When Mg4AuSn (space group I422, No. 97) is calculated with SCAN, the volume is 21.5 Å³/atom.